| crystal | space group | system | theory | remark | result | experiment |
|---|---|---|---|---|---|---|
| SiTeSe | Cc | - | r²SCAN+rVV10 | - | magnetization M 0.00 μ_B/atom | - |
| bismuth rhodium sulfide (BiRhS) | Pca21 | - | HSE06 | - | calculated direct band gap 1.08 eV | - |
| Be7SiN6 | Cm | - | r2SCAN | without LO-TO splitting | highest-frequency Γ mode without LO–TO splitting 1117 cm^-1 | - |
| LiTaTeO6 | R3 | - | r2SCAN | - | mass density 6.71 g/cm3; cohesive energy 5.29 eV/atom | - |
| intermetallic LaAu3CdIn3 | Pmm2 | - | r2SCAN | - | calculated electronic band gap 0.00 eV | - |
| lithium peroxide (Li2O2) | Pmmn | - | r2SCAN | - | ΔH_f -1.51 eV/atom | Li2O2 (P63/mmc): formation enthalpy -634.3 kJ/mol (298.15 K) |
| CsPbSF | Pmn21 | - | HSE06 | - | calculated direct band gap 2.30 eV | - |
| rubidium gold cadmium arsenide (RbAuCd4As2) | R-3m | - | r2SCAN | - | magnetization M 0.00 μ_B/atom | - |
| yttrium magnesium zirconium antimonide (Y2MgZrSb2) | P-4m2 | - | r2SCAN | - | magnetization M 0.00 μ_B/atom | - |
| PbB2O3F2 | P31m | wavelength: 1064 | at 1064 nm, r²SCAN carried to HSE06's gap by Miller's rule | - | maximum phase-matched d_eff at 1064 nm 0.00 pm/V; phase-matched figure of merit d_eff²/n³ at 1064 nm 0.00 pm²/V²; orientationally averaged second-order non-linear coefficient d for a 1064 nm pump 1.47 pm/V; maximum second-order NLO coefficient d with the second harmonic co-polarized with the 1064 nm pump 1.80 pm/V | - |
| intermetallic NiPdBe2 | P4/mmm | - | PBEsol | - | atomic volume 9.8 Å³/atom | - |
| Al15AsO24 | R3 | - | r2SCAN | - | atomic volume 8.7 Å³/atom | - |